First-principles data

cristobalite-type BPO4 [I-4] | diffusion Monte Carlo on cohesion (with LDA's fixed nodes) | DMC cohesive energy: 5.98 eV per atom
LiSbBr4 [P2/m] | r²SCAN+rVV10 | shear modulus μ: 9 GPa | Young modulus: 22 GPa
sodium strontium tin selenide Na2SrSnSe4 [I-42m, no. 121] | hybrid DFT (HSE06) | calculated energy band gap: 2.76 eV
manganese zinc silicide Mn2ZnSi3 [Amm2, no. 38] | DFT (r2SCAN) | density ρ: 6.26 g/cm^3 | E_hull (compound itself excluded from the hull): 120 meV per atom | cohesive energy per atom: 3.76 eV per atom
SnRuSi2As5 [P-1, no. 2] | r²SCAN+rVV10 | formation energy per atom: -0.09 eV per atom
Hf2Ti3C4 [C2/m] | DFT (r2SCAN) | incompressibility: 202 GPa
Hg3BiSe3SBr(11-23) slab [P63mc, no. 186] | r²SCAN+rVV10 | surface formation energy: 0.42 J/m2
Al2TaO5 [P1] | DFT (r2SCAN) | formation energy per atom: -3.10 eV per atom
cobalt aluminum telluride Co5Al2Te3 [P21/m, no. 11] | r²SCAN+rVV10 (remark: the magnetic order is undecided) | largest site-resolved magnetic moment: 1.64 μ_B | magnetic polarization J: 0.34 T | unsigned degree of spin polarisation at EF: 9 % | energetic preference for ferromagnetism over the lowest-lying alternative ordering: 3 meV per magnetic atom
HfMo2Mn intermetallic [P1, no. 1] | DFT (r2SCAN) | largest site-resolved magnetic moment: 3.71 μ_B | magnetic polarization J: 0.06 T | unsigned degree of spin polarisation at EF: 4 %
Cs2Ni3F8 [C2/m] | r²SCAN+U | density ρ: 4.43 g/cm^3 | E_hull (compound itself excluded from the hull): 50 meV per atom
barium hafnium rhenium nitride Ba2HfReN5 [P4/nmm, no. 129] | DFT (r2SCAN) | calculated minimum direct band gap: 1.38 eV